First-principles data

With GAM, we obtain for Pb3Nb2TiO9 (P-3m1) an atomic volume of 13.5 Å³ per atom. Calculations on YTi4Mn5 (P4/mmm) with PET-OMat-S (machine-learned potential) yield a C44 of 37.96 GPa, a Poisson's ratio (Hill) of 0.305, a longitudinal wave speed cL in a polycrystal of 4.910 km/s, a transverse sound velocity vt of the polycrystalline aggregate of 2.601 km/s and an elastic-constant Debye temperature TD of 352.4 K. With PET-OMat-S (machine-learned potential), we obtain for AgAlSTe (I2_12_12_1) a lowest zone-center optical phonon frequency (negative if imaginary) of 18.40 cm-1. Calculations on Co4ZnIn3 (P4/mmm) with r2SCAN meta-GGA yield a K0 of 160 GPa.